First-principles data

| Formula | Symmetry | Case | Theory | Defect formation energy [eV] |
|---|---|---|---|---|
| trigonal HgBr₂ | P3̄m1 | neutral missing bromine atom, 27-atom cell, Br-rich | rev-vdW-DF2 | 2.31 |